Calculated properties

| Formula | Space group | Case | Method | Remark | Result |
|---|---|---|---|---|---|
| NiCoGeSi | No. 4 | (001) biaxial strain, ε = -0.8% | WC | - | DOS within ~0.2 eV of E$_{F}$ 0.431 states/eV per atom; strain-induced change in total energy 1.208 meV per atom; mean in-plane normal stress in the tension-positive convention -2.280 GPa |
| ordered Cs$_{0.5}$Li$_{0.5}$Au | No. 123 | at 2 gigapascals | MS2 | doubtful | DOS within ~0.2 eV of E$_{F}$ 0.129 states/eV per atom |
| LaCa$_{7}$ | No. 187 | (0001) biaxial strain, ε = -1% | WC | - | DOS within ~0.2 eV of E$_{F}$ 1.557 states/eV per atom; strain-induced change in total energy 1.291 meV per atom; mean in-plane normal stress in the tension-positive convention -0.586 GPa |
| Rb4CuAsBr3 | P-6m2, hexagonal | - | DFT-PBE | - | DOS within ~0.2 eV of E$_{F}$ 0.251 states/eV per atom |
| La$_{2}$NP | No. 166 | (0001) biaxial strain, ε = -3% | DFT-PBEsol | doubtful | DOS within ~0.2 eV of E$_{F}$ 0.200 states/eV per atom |
| NiPd | No. 187 | (10-10) biaxial strain, ε = +1.5% | SCAN | - | DOS within ~0.2 eV of E$_{F}$ 1.976 states/eV per atom; avg. Fermi velocity v$_{F}$ 2.050 10⁵ m/s; spin polarization P close to the Fermi level -86.15 %; maximum atom-resolved spin moment 0.953 μ_B |
| Ti$_{3}$LiO$_{4}$ | No. 65 | at 20 gigapascals | PBE+U | - | DOS within ~0.2 eV of E$_{F}$ 0.331 states/eV per atom |
| Zn$_{2}$AuMn$_{3}$ | No. 65 | - | DFT-PBEsol | - | DOS within ~0.2 eV of E$_{F}$ 0.857 states/eV per atom; spin polarization P close to the Fermi level -56.74 %; maximum atom-resolved spin moment 3.173 μ_B |
| WZrS$_{4}$ | No. 187 | - | rev-vdW-DF2 | doubtful | DOS within ~0.2 eV of E$_{F}$ 0.168 states/eV per atom |
| HfTi2CN2 | P-3m1 | - | DFT-r2SCAN | - | DOS within ~0.2 eV of E$_{F}$ 0.318 states/eV per atom |
| NiRuGe$_{2}$ | No. 11 | (001) biaxial strain, ε = +2.4% | DFT-PBEsol | - | DOS within ~0.2 eV of E$_{F}$ 0.420 states/eV per atom; strain-induced change in total energy 11.61 meV per atom; mean in-plane normal stress in the tension-positive convention 5.665 GPa |
| AuTe2I | Pmma | -1.5% biaxial strain in the (010) plane | DFT-r2SCAN | doubtful | DOS within ~0.2 eV of E$_{F}$ 0.104 states/eV per atom |
| Sc$_{2}$PBr | No. 123 | at 8 gigapascals | DFT-PBE | - | DOS within ~0.2 eV of E$_{F}$ 1.136 states/eV per atom; avg. Fermi velocity v$_{F}$ 2.793 10⁵ m/s |
| VTa$_{2}$Si$_{6}$ | No. 21 | (001) biaxial strain, ε = -1.5% | DFT-PBE | - | DOS within ~0.2 eV of E$_{F}$ 0.415 states/eV per atom; strain-induced change in total energy 8.498 meV per atom; mean in-plane normal stress in the tension-positive convention -6.451 GPa |
| BiIn | No. 123 | - | DFT-PBEsol | - | DOS within ~0.2 eV of E$_{F}$ 0.530 states/eV per atom; avg. Fermi velocity v$_{F}$ 9.794 10⁵ m/s |
| ordered TaNbCTe$_{0.5}$S$_{0.5}$ | No. 25 | +3% [010] uniaxial strain, lateral dimensions fixed | revPBE | - | DOS within ~0.2 eV of E$_{F}$ 0.355 states/eV per atom; strain-induced change in total energy 13.75 meV per atom; uniaxial stress (tension positive) 9.589 GPa |